Computed values

At the optB88-vdW//rev-vdW-DF2 level, dissociation of adsorbed CH3NCH2 into CH3NCH* and H* on Al-terminated Al3Ta(110) (remark: the same calculation in rev-vdW-DF2 missed its lab check) shows an E_TS − E_IS, with the adsorbed reactant as initial state of 1.05 eV and a transition-state energy referenced to the vapor-phase reactant of -0.55 eV.
At the r2SCAN+rVV10//rev-vdW-DF2 level, SiHN(CH3)2* → N(CH3)2* + SiH* on Si-terminated tetragonal MoSi2(112) (remark: the same calculation in rev-vdW-DF2 missed its lab check; the surface itself rearranges) shows an E_TS − E_IS, with the adsorbed reactant as initial state of 0.10 eV.
At the RPBE//rev-vdW-DF2 level, splitting of CCHCHCCHO* into co-products CCHCHC* and HCO* on the (111) face of iridium shows an E_TS − E_IS, with the adsorbed reactant as initial state of 0.67 eV.
According to RPBE//rev-vdW-DF2, CH3CO* → CH3C* + O* on Ru(10-15) has an E_TS − E_IS, with the adsorbed reactant as initial state of 0.78 eV.
At the r2SCAN+rVV10//rev-vdW-DF2 level, dissociation of adsorbed SiHBr3 into SiHBr2* and Br* on Si-terminated NbSi2(10-12) (remark: the same calculation in rev-vdW-DF2 missed its lab check; a lower path, on which other bonds change too, may exist; further bonds break past the saddle) shows an E_TS − E_IS, with the adsorbed reactant as initial state of 0.31 eV and a transition-state energy referenced to the vapor-phase reactant of -0.16 eV.
At the r2SCAN+rVV10//rev-vdW-DF2 level, the dissociation of adsorbed AlClI into adsorbed AlCl and I on the Al/Sc-terminated Al3Sc(111) surface (remark: the same calculation in rev-vdW-DF2 missed its lab check) shows an E_TS − E_IS, with the adsorbed reactant as initial state of 0.03 eV.
According to optB88-vdW//rev-vdW-DF2, loss of one H atom from adsorbed C2H5 to the surface, forming CH3CH* and H*, on Al-terminated CuAl2(001) (θ phase) (remark: the same calculation in rev-vdW-DF2 missed its lab check) has an E_TS − E_IS, with the adsorbed reactant as initial state of 1.52 eV.
According to r2SCAN+rVV10//rev-vdW-DF2, the reaction TiCpCl3* → Ti(cyclo[CCHCHCHCH])Cl3* + H* on Si-terminated C54-TiSi2(111) precovered with 8.8 Cl per nm² (1.36 nm² cell) (remark: the same calculation in rev-vdW-DF2 missed its lab check on clean surfaces' barriers; the surface itself rearranges; the layer rearranges into a lower form than its reference; the barrier may be too high, as the path starts above the reactants' lowest state; counts from the reactant's rearranged layer; the top may be too high, as its layer is in a higher form than the reactant's; the search may have missed a lower arrangement of the layer; may include a further rebuilding of the surface) has an E_TS − E_IS, with the adsorbed reactant as initial state of 2.76 eV.
According to r2SCAN+rVV10//rev-vdW-DF2, the reaction CH3N(C)CH2* → CH3NC* + CH2* on Mo(110) (remark: the same calculation in rev-vdW-DF2 missed its lab check) has an E_TS − E_IS, with the adsorbed reactant as initial state of 0.63 eV.
At the rev-vdW-DF2 level, the reaction Mo(OH)Cl4* → MoCl4* + OH* on Mo/N-terminated β-Mo2N(001) (remark: this method missed its lab check) shows an E_TS − E_IS, with the adsorbed reactant as initial state of 0.87 eV.
At the r2SCAN+rVV10//rev-vdW-DF2 level, the dissociation of adsorbed SiCl3CH2CHCH2 into adsorbed SiCl2CH2CHCH2 and Cl on the Ni/Si-terminated NiSi(111) surface (remark: the same calculation in rev-vdW-DF2 missed its lab check) shows an E_TS − E_IS, with the adsorbed reactant as initial state of 0.79 eV and a transition-state energy referenced to the vapor-phase reactant of -1.26 eV.
According to RPBE//rev-vdW-DF2, dissociation of adsorbed CH3NH into CH2NH* and H* on Si-terminated Mo3Si(110) has an E_TS − E_IS, with the adsorbed reactant as initial state of 1.21 eV.